ordered AlP0.75As0.25 (#8); LDA; atomic volume: 20.6 Å³/atom
ordered Na0.25Li0.75H (#221), neutral Na vacancy (V_Na), 32 atoms per supercell; PW91 (remark: doubtful); total spin magnetic moment of the cell: 0.000 μ_B; largest atomic spin magnetic moment: 0.000 μ_B
MoCr2Si6 (#21), (001) surface plane, film 19.3 angstroms in thickness; r²SCAN (remark: doubtful); theoretical E_gap: 0.00 eV
aluminum orthotantalate (#12), (100) surface plane, film 11.6 angstroms in thickness; PBE (remark: doubtful: it includes the strain energy of another functional's geometry); surface formation energy: 1.40 J/m^2
LiZn3 (#194), (0001) surface plane, film 6.4 angstroms in thickness; r²SCAN; mean distance to the closest neighbouring atom: 2.703 Å; vertical distance between the film's topmost and bottommost nuclei: 4.713 Å; shortest interatomic distance: 2.677 Å
CoNiSi4 (#166), neutral Co vacancy (V_Co), 24-atom supercell, referenced to the pure elements; PBEsol; ΔEf: 3.11 eV
B3 aluminum monophosphide; r²SCAN; atomic volume: 20.5 Å³/atom
Sn2SiGeO8 (#71); PBE; atomic volume: 10.7 Å³/atom